First-principles data

According to r2SCAN+rVV10, a-Hf-Lu-Ti-O (cation ratio Hf:Lu:Ti = 64:30:6) (remark: a learned potential made the glass) has a cv (harmonic, 100 K) of 0.119 J/(g K), a cv (harmonic, 150 K) of 0.175 J/(g K), a cv (harmonic, 200 K) of 0.218 J/(g K), a cv (harmonic, 250 K) of 0.251 J/(g K), a cv (harmonic, 300 K) of 0.274 J/(g K) and a cv (harmonic, 400 K) of 0.304 J/(g K).